Simulation summary

Compound, Space group, Theory, Formation energy [eV per atom]
Ni6GaP2, P-62m, r2SCAN meta-GGA, -0.42
KLaTe4, P4/nbm, r2SCAN+rVV10, -1.19
SnReF8, P4/mmm, r2SCAN meta-GGA, -2.38
α-copper(I) tetrabromoaluminate, -, DFT (PBE), -0.86
KFe2F6, Imma, r2SCAN+U, -2.71
RbGeI3 (rubidium germanium iodide), P212121, r2SCAN+rVV10, -0.89
ordered K1.5Li0.5PbO3, C2/m, r2SCAN+rVV10, -1.51
TlMgVO4, R3, r2SCAN meta-GGA, -2.36